{"formula": "indium zinc oxide (amorphous, 2 In per 1 Zn)", "case": "In atom (bonded to 4 O; 3.63 Å from the defect) at an O vacancy holding one H (charge -1; as H on metal; the missing O was bonded to 4 In; nearest metals In at 1.7 Å, In at 2.4 Å, In at 2.5 Å, In at 2.5 Å and Zn at 2.8 Å)", "xc": "HSE06 on r²SCAN geometries", "remark": "such values missed their lab check, which had only other elements; a learned potential made the glass; it may ionize in a larger cell; metals trap two of the electrons, and in HSE06 such forms are almost never as stable as charge +1; includes a lasting rearrangement of the glass", "C_Q (e²qQ/h) of ¹¹⁵In [MHz]": 318}
{"formula": "amorphous In-Ga-Zn oxide (In:Ga:Zn = 5:1:6)", "case": "In atom (bonded to 5 O; 2.18 Å from the defect) at an O vacancy (charge +2; the missing O was bonded to 2 In and 2 Zn; nearest metals In at 2.2 Å, Zn at 2.5 Å, Zn at 2.5 Å, Zn at 2.9 Å and Zn at 3.2 Å)", "xc": "HSE06 on r²SCAN geometries", "remark": "such values missed their lab check, which had only other elements; a learned potential made the glass; includes a lasting rearrangement of the glass", "C_Q (e²qQ/h) of ¹¹⁵In [MHz]": 244}
{"formula": "amorphous In-Ga oxide (In:Ga = 1:2)", "case": "In atom (bonded to 6 O; to 5 O without the defect; 3.69 Å from the defect) at an O vacancy holding two H (charge 0; as two H on metals; the missing O was bonded to 1 In and 2 Ga; nearest metals Ga at 2.0 Å, Ga at 2.2 Å, In at 2.3 Å, Ga at 2.8 Å and Ga at 3.5 Å)", "xc": "r2SCAN", "remark": "such values missed their lab check, which had only other elements; a learned potential made the glass", "C_Q (e²qQ/h) of ¹¹⁵In [MHz]": 287, "EFG asymmetry parameter η": 0.56}
{"formula": "indium zinc oxide (amorphous, 1 In per 2 Zn)", "case": "In atom (bonded to 4 O; 3.62 Å from the defect) at an O vacancy (charge 0; the missing O was bonded to 1 In and 3 Zn; nearest metals Zn at 1.6 Å, In at 1.6 Å, Zn at 2.2 Å, Zn at 2.8 Å and In at 3.3 Å)", "xc": "r2SCAN", "remark": "such values missed their lab check, which had only other elements; a learned potential made the glass; it may ionize in a larger cell", "C_Q (e²qQ/h) of ¹¹⁵In [MHz]": -183, "EFG asymmetry parameter η": 0.50}
{"formula": "indium zinc oxide (amorphous, 5 In per 1 Zn)", "case": "In atom (neighbours O at 2.07, 2.15, 2.19, 2.29 and 2.42 Å; H at 1.91 Å; nearest metal In at 3.22 Å; 1.91 Å from the defect) at an O vacancy holding one H (charge -1; as H on metal; the missing O was bonded to 3 In; nearest metals In at 1.8 Å, In at 2.1 Å, In at 2.4 Å, In at 3.4 Å and In at 3.6 Å)", "xc": "LAK on r²SCAN geometries", "remark": "such values missed their lab check, which had only other elements; a learned potential made the glass; it may ionize in a larger cell; metals trap two of the electrons, and in HSE06 such forms are almost never as stable as charge +1", "C_Q (e²qQ/h) of ¹¹⁵In [MHz]": 235, "EFG asymmetry parameter η": 0.75}
{"formula": "amorphous In2O3", "case": "In atom (bonded to 5 O; to 6 O without the defect; 2.62 Å from the defect) at an O vacancy with one H 2.6 Å away (charge -1; as H on metal; the missing O was bonded to 4 In; the metals nearest to the vacant site are In at 1.8 Å, In at 2.1 Å, In at 2.3 Å, In at 3.0 Å and In at 3.9 Å)", "xc": "HSE06 on r²SCAN geometries", "remark": "such values missed their lab check, which had only other elements; a learned potential made the glass; it may ionize in a larger cell; metals trap two of the electrons, and in HSE06 such forms are almost never as stable as charge +1", "C_Q (e²qQ/h) of ¹¹⁵In [MHz]": 308}
{"formula": "a-In–Ga–Zn–O with cation ratio In:Ga:Zn = 1:2:1", "case": "In atom (bonded to 6 O at 2.08 to 2.49 Å), quenched structure 7, no defects", "xc": "r²SCAN with semicore states", "remark": "such values missed their lab check, which had only other elements; a learned potential made the glass; the sign means little, as η is near 1", "C_Q (e²qQ/h) of ¹¹⁵In [MHz]": 344}
{"formula": "amorphous InGaZnO4 of low density (5.24 g/cm³)", "case": "In atom (neighbours O at 2.09, 2.10, 2.11, 2.24 and 2.42 Å; nearest metal Ga at 3.05 Å; 3.4 Å from the defect) at interstitial H (charge +1; as a hydroxyl; nearest metals Zn at 2.4 Å, Zn at 2.4 Å, Zn at 2.7 Å, In at 2.8 Å and Ga at 2.9 Å)", "xc": "LAK on r²SCAN geometries", "remark": "such values missed their lab check, which had only other elements; a learned potential made the glass; includes a lasting rearrangement of the glass", "C_Q (e²qQ/h) of ¹¹⁵In [MHz]": 351, "EFG asymmetry parameter η": 0.35}
{"formula": "amorphous In-Ga-Zn oxide (In:Ga:Zn = 3:2:1)", "case": "In atom (bonded to 6 O; 3.03 Å from the defect) at interstitial H (charge +1; as a hydroxyl; nearest metals In at 2.5 Å, Zn at 2.5 Å, Zn at 2.8 Å, In at 2.9 Å and In at 3.0 Å)", "xc": "r2SCAN", "remark": "such values missed their lab check, which had only other elements; a learned potential made the glass", "C_Q (e²qQ/h) of ¹¹⁵In [MHz]": 209, "EFG asymmetry parameter η": 0.47}
{"formula": "a-In–Ga–Zn–O with cation ratio In:Ga:Zn = 2:1:1", "case": "In atom (neighbours O at 2.14, 2.16, 2.16, 2.18 and 2.20 Å; H at 1.92 Å; nearest metal Zn at 2.86 Å; 1.92 Å from the defect) at an O vacancy holding one H (charge +1; as H on metal; the missing O was bonded to 3 In and 1 Zn; nearest metals In at 2.0 Å, Zn at 2.0 Å, In at 2.3 Å, In at 2.4 Å and Ga at 3.2 Å)", "xc": "LAK on r²SCAN geometries", "remark": "such values missed their lab check, which had only other elements; a learned potential made the glass; the sign means little, as η is near 1", "C_Q (e²qQ/h) of ¹¹⁵In [MHz]": 110, "EFG asymmetry parameter η": 0.98}
{"formula": "indium gallium oxide (amorphous, 2 In per 1 Ga)", "case": "In atom (bonded to 5 O; 2.88 Å from the defect) at interstitial H (charge +1; as a hydroxyl; nearest metals In at 2.5 Å, In at 2.7 Å, In at 2.7 Å, In at 2.8 Å and In at 2.9 Å)", "xc": "HSE06 on r²SCAN geometries", "remark": "such values missed their lab check, which had only other elements; a learned potential made the glass", "C_Q (e²qQ/h) of ¹¹⁵In [MHz]": 214}
{"formula": "amorphous In-Zn oxide (In:Zn = 1:5)", "case": "In atom (bonded to 5 O; to 6 O without the defect; 2.39 Å from the defect) at an O vacancy holding one H (charge +1; as H on metal; the missing O was bonded to 2 In and 2 Zn; nearest metals Zn at 2.0 Å, In at 2.2 Å, Zn at 2.3 Å, In at 2.4 Å and In at 2.8 Å)", "xc": "LAK on r²SCAN geometries", "remark": "such values missed their lab check, which had only other elements; a learned potential made the glass", "C_Q (e²qQ/h) of ¹¹⁵In [MHz]": 159}
{"formula": "amorphous In-Ga-Zn oxide (In:Ga:Zn = 3:1:1)", "case": "In atom (bonded to 5 O at 2.09 to 2.21 Å), defect-free, quenched sample 7", "xc": "r²SCAN with semicore states", "remark": "such values missed their lab check, which had only other elements; a learned potential made the glass", "C_Q (e²qQ/h) of ¹¹⁵In [MHz]": 302}
{"formula": "a-In–Ga–Zn–O with cation ratio In:Ga:Zn = 2:1:3", "case": "In atom (bonded to 5 O; to 6 O without the defect; 2.41 Å from the defect) at an O vacancy (charge +2; the missing O was bonded to 3 In and 1 Zn; nearest metals In at 2.2 Å, Zn at 2.4 Å, In at 2.4 Å, In at 2.5 Å and Zn at 2.8 Å)", "xc": "r2SCAN", "remark": "such values missed their lab check, which had only other elements; a learned potential made the glass", "C_Q (e²qQ/h) of ¹¹⁵In [MHz]": 311, "EFG asymmetry parameter η": 0.45}
{"formula": "amorphous In-Ga oxide (In:Ga = 3:1)", "case": "In atom (bonded to 5 O at 2.09 to 2.19 Å), defect-free, quenched sample 7", "xc": "r²SCAN with semicore states", "remark": "such values missed their lab check, which had only other elements; a learned potential made the glass", "C_Q (e²qQ/h) of ¹¹⁵In [MHz]": 218}
{"formula": "a-In–Ga–Zn–O with cation ratio In:Ga:Zn = 5:1:3", "case": "In atom (bonded to 6 O at 2.10 to 2.48 Å), quenched structure 6, no defects", "xc": "r²SCAN with semicore states", "remark": "such values missed their lab check, which had only other elements; a learned potential made the glass", "C_Q (e²qQ/h) of ¹¹⁵In [MHz]": -139}
{"formula": "a-In–Ga–Zn–O with cation ratio In:Ga:Zn = 4:1:1", "case": "In atom (bonded to 5 O; 2.57 Å from the defect) at interstitial H (charge -1; as a hydroxyl; nearest metals Zn at 2.4 Å, In at 2.6 Å, In at 2.7 Å, In at 3.0 Å and In at 3.3 Å)", "xc": "r2SCAN", "remark": "such values missed their lab check, which had only other elements; a learned potential made the glass; metals trap two of the electrons, and in HSE06 such forms are almost never as stable as charge +1; includes a lasting rearrangement of the glass", "C_Q (e²qQ/h) of ¹¹⁵In [MHz]": -134, "EFG asymmetry parameter η": 0.39}
{"formula": "indium zinc oxide (amorphous, 1 In per 1 Zn)", "case": "In atom (bonded to 6 O; 3.96 Å from the defect) at interstitial H (charge +1; as a hydroxyl; nearest metals In at 2.6 Å, In at 2.6 Å, In at 2.8 Å, Zn at 2.9 Å and Zn at 3.1 Å)", "xc": "r2SCAN", "remark": "such values missed their lab check, which had only other elements; a learned potential made the glass", "C_Q (e²qQ/h) of ¹¹⁵In [MHz]": -197, "EFG asymmetry parameter η": 0.53}
{"formula": "indium gallium oxide (amorphous, 1 In per 1 Ga)", "case": "In atom (bonded to 6 O; to 5 O without the defect; 3.83 Å from the defect) at an O vacancy (charge +2; the missing O was bonded to 3 In; nearest metals In at 2.7 Å, In at 2.7 Å, Ga at 2.8 Å, In at 2.9 Å and In at 3.2 Å)", "xc": "LAK on r²SCAN geometries", "remark": "such values missed their lab check, which had only other elements; a learned potential made the glass", "C_Q (e²qQ/h) of ¹¹⁵In [MHz]": 199}
{"formula": "indium gallium oxide (amorphous, 1 In per 5 Ga)", "case": "In atom (bonded to 5 O and 1 H; to 5 O without the defect; 1.88 Å from the defect) at an O vacancy holding one H (charge -1; as H on metal; the missing O was bonded to 1 In and 2 Ga; nearest metals In at 1.9 Å, Ga at 2.0 Å, Ga at 2.8 Å, Ga at 3.5 Å and Ga at 3.6 Å)", "xc": "LAK on r²SCAN geometries", "remark": "such values missed their lab check, which had only other elements; a learned potential made the glass; it may ionize in a larger cell; metals trap two of the electrons, and in HSE06 such forms are almost never as stable as charge +1", "C_Q (e²qQ/h) of ¹¹⁵In [MHz]": 254}
{"formula": "a-In–Ga–Zn–O with cation ratio In:Ga:Zn = 1:1:2", "case": "In atom (bonded to 6 O; 2.84 Å from the defect) at interstitial H (charge -1; as a hydroxyl; nearest metals Ga at 2.3 Å, Ga at 2.4 Å, In at 2.8 Å, In at 2.8 Å and Zn at 2.9 Å)", "xc": "r2SCAN", "remark": "such values missed their lab check, which had only other elements; a learned potential made the glass; it may ionize in a larger cell; metals trap two of the electrons, and in HSE06 such forms are almost never as stable as charge +1; includes a lasting rearrangement of the glass", "C_Q (e²qQ/h) of ¹¹⁵In [MHz]": 314, "EFG asymmetry parameter η": 0.78}
{"formula": "indium zinc oxide (amorphous, 1 In per 3 Zn)", "case": "In atom (with a share of the trapped electrons; neighbours O at 2.12, 2.16 and 2.18 Å; H at 2.01 Å; nearest metal Zn at 2.68 Å; 1.53 Å from the defect) at an O vacancy holding one H (charge -1; as H on metal; the missing O was bonded to 1 In and 3 Zn; nearest metals In at 1.5 Å, Zn at 1.8 Å, Zn at 1.9 Å, Zn at 2.2 Å and In at 3.3 Å)", "xc": "HSE06 on r²SCAN geometries", "remark": "such values missed their lab check, which had only other elements; a learned potential made the glass; it may ionize in a larger cell; metals trap two of the electrons, and in HSE06 such forms are almost never as stable as charge +1", "C_Q (e²qQ/h) of ¹¹⁵In [MHz]": 83, "EFG asymmetry parameter η": 0.40}
{"formula": "a-In–Ga–Zn–O with cation ratio In:Ga:Zn = 1:3:6", "case": "In atom (bonded to 4 O; 3.06 Å from the defect) at an O vacancy holding one H (charge -1; as H on metal; the missing O was bonded to 4 Zn; nearest metals Zn at 1.6 Å, Zn at 1.8 Å, Zn at 1.8 Å, Zn at 2.3 Å and Zn at 3.1 Å)", "xc": "HSE06 on r²SCAN geometries", "remark": "such values missed their lab check, which had only other elements; a learned potential made the glass; metals trap two of the electrons, and in HSE06 such forms are almost never as stable as charge +1", "C_Q (e²qQ/h) of ¹¹⁵In [MHz]": 173}